Compound  Symmetry  Method  Lowest optical phonon at the zone centre (negative if imaginary) [cm⁻¹]
CaLaAl2O6  Fm-3m  MACE-MPA-0 (machine-learned potential)  -82.38